Compound; Case; Method; Remark; Result
gaseous Si(NH2)(OMe)2; name: amidodimethoxosilicon; binary-encounter-Bethe (BEB) theory on Hartree-Fock orbitals with an ωB97M-V threshold; not checked against measurements; "electron-impact ionization rate coefficient (Maxwellian electrons, kT = 2 eV) 4.5e-16 m³/s; electron-impact ionization rate coefficient (Maxwellian electrons, kT = 3 eV) 2.8e-15 m³/s; electron-impact ionization rate coefficient (Maxwellian electrons, kT = 5 eV) 1.6e-14 m³/s; electron-impact ionization rate coefficient (Maxwellian electrons, kT = 10 eV) 8.6e-14 m³/s"
a-In–Ga–Zn–O with cation ratio In:Ga:Zn = 3:1:1; "In atom (bonded to 6 O; 2.60 Å from the defect) at interstitial H (charge +1; as a hydroxyl; nearest metals In at 2.6 Å, Zn at 2.7 Å, In at 2.7 Å, Ga at 2.7 Å and In at 2.8 Å)"; DFT (r2SCAN); "such values missed their lab check, which had only other elements; a learned potential made the glass"; "quadrupole coupling C_Q of ¹¹⁵In 231 MHz; field-gradient asymmetry η 0.35"
reaction Ru(dmpd)2(g) + 3 H2(g) → Ru(s) + 7 C2H4(g); dmpd: 2,4-dimethylpentadienyl; RPBE//rev-vdW-DF2; this method missed its lab check, putting depositions too far uphill; "electronic reaction energy 0.75 eV; reaction free energy with each gas at 1 bar (200 °C) -2.16 eV; reaction free energy with each gas at 1 bar (300 °C) -2.79 eV; reaction free energy with each gas at 1 bar (400 °C) -3.39 eV"
SiI3N(C(CH3)(NCH3))(CH3)* on Ni-terminated δ-Ni2Si(100) (b < a < c setting); -; rev-vdW-DF2; "this method missed its lab check; a lower, chelated state may have been missed; some starts fell apart, so it may be short-lived"; "adsorption energy (negative if bound) -2.00 eV; formation energy (against CH4(g), NH3(g), SiH4(g), HI(g) and H2(g)) -0.17 eV"
clean Si(111)-2×2 with adatoms; gain peak (mostly the symmetric B-H stretch of BH2 bonded to Si) in the infrared difference spectrum (after less before, reacting groups only, field normal to the surface, 20 cm-1 line width) of the step BH3(g) → BH2* + H* (at an adatom and the nearest rest atom (bare Si and bare Si)), supercell cross-section 1.5 nm²; r2SCAN+rVV10; "not checked against measurements; this method's intensities are noisy on Si and Ge, and weak ones by twofold or more; the product may have lower forms"; infrared intensity gained (per cell, as that of one line of the same height) 17 km/mol
amorphous InGaZnO4; "O atom (neighbours In at 2.09 Å (which has 5 O), In at 2.11 Å (6 O), In at 2.12 Å (6 O); 2.71 Å from the defect) at interstitial H (charge -1; as H on metal; nearest metals Zn at 1.7 Å, In at 1.9 Å, Zn at 2.4 Å, In at 3.1 Å and Ga at 3.5 Å)"; r2SCAN ΔSCF; "not checked against measurements; a learned potential made the glass; usually not the lowest form at this charge; without the cell's charged background, about 0.2 eV higher per unit of positive charge"; core-level O 1s binding-energy shift (relative to its element's mean in the defect-free film) -0.89 eV
a parallel bilayer of SnSe2 on HfSe2 in AbC BcA stacking; sites lettered from the bottom, anions in capitals, strained to a common lattice; DFT-LDA; not checked against measurements; calculated band gap 0.3 eV
gaseous GaF3(CO); name: carbonyltrifluorogallium; B2GP-PLYP-D3(BJ)//ωB97X-D3(BJ); "not checked against measurements; DFT may falsely share the charge between the ion's pieces"; adiabatic ionization energy (the cation is in loosely held pieces) 12.43 eV
gaseous ZrCl2I; name: dichloroiodozirconium; r2SCAN-D4//ωB97X-D3(BJ); "not checked against measurements; a ground state's spin is unsure; probably a little low, as the bonds to iodine come out too short"; anion vertical detachment energy 1.73 eV
bare α-Al2O3(0001) slab; ordered monolayer of the amine C8H19N (R-NH2 → RNH2*, R = octyl); rev-vdW-DF2; "not checked against measurements; a small difference, which magnifies errors"; "reaction energy per added molecule (on going from 2.56 to 3.41 per nm², negative if favourable) -1.8 eV; reaction energy per added molecule (on going from 3.41 to 5.11 per nm², negative if favourable) -1.6 eV"
a-In–Ga–Zn–O with cation ratio In:Ga:Zn = 1:1:4; "O atom (of a hydroxyl; neighbours Zn at 2.16 Å (which has 5 O), In at 2.20 Å (6 O), In at 2.26 Å (6 O); H at 0.977 Å; 0.98 Å from the defect) at interstitial H (charge +1; as a hydroxyl; nearest metals Zn at 2.5 Å, Zn at 2.5 Å, In at 2.6 Å, Zn at 2.7 Å and In at 2.7 Å)"; r2SCAN with half a core hole; "such values missed their lab check; a learned potential made the glass; includes a lasting rearrangement of the glass"; "shift of the onset of the O K-edge absorption (relative to the same atom without the defect) 1.89 eV; shift of the centroid of the O K-edge absorption (relative to the same atom without the defect) 1.54 eV"
Al2O3/GaN(0001); "O atom (bonded to 3 Al at 1.81 to 1.94 Å; 2.1 Å from the defect's centre; 4.7 Å into the amorphous Al2O3 from the interface at the Ga face (0001) of GaN) at an O vacancy (charge 0; 4.8 Å into the amorphous Al2O3 from the interface at the Ga face (0001) of GaN) in a stack"; r2SCAN ΔSCF on HSE06 geometries; "atoms' shifts narrowly missed their lab check; one small model of the interface; the glass has partly ordered"; core-level O 1s binding-energy shift (relative to the mean line inside the amorphous Al2O3 without the defect) 0.03 eV
octafluorocyclobutane adsorbed on hydroxylated anatase TiO2(001), with 4.7 terminal OH per nm²; molecularly adsorbed at 0.78 per nm²; r2SCAN+rVV10; the real surface's reconstruction is left out; shortest nonbonded distance from adsorbate F to surface Ti 3.09 Å
interstitial Al in amorphous TeO2; q = +3, midgap Fermi level, mean over the most stable site in each supercell; r2SCAN+rVV10 on r2SCAN geometries; "not checked against measurements; a learned potential made the glass"; "solution energy (against bulk Al) -5.44 eV; solution energy (against a free Al atom) -9.18 eV"
SiH3I adsorbed on Si-terminated TiSi(210) (axes b < c < a); -; RPBE//rev-vdW-DF2; the same calculation in rev-vdW-DF2 missed its lab check on binding energies; "harmonic free energy of adsorption at 10 Pa (200 °C) 0.51 eV; harmonic free energy of adsorption at 10 Pa (300 °C) 0.77 eV; harmonic free energy of adsorption at 10 Pa (400 °C) 1.02 eV"
CuAu-type InGaAs2; V_In, atomically ordered alloy, global-minimum geometry for each charge state q; HSEsol; not checked against measurements; "lowest principal value of the elastic dipole (positive if it expands the crystal) (charge -2, Fermi level at the valence band top) -19.9 eV; middle principal value of the elastic dipole (positive if it expands the crystal) (charge -2, Fermi level at the valence band top) -11.3 eV; highest principal value of the elastic dipole (positive if it expands the crystal) (charge -2, Fermi level at the valence band top) -4.8 eV"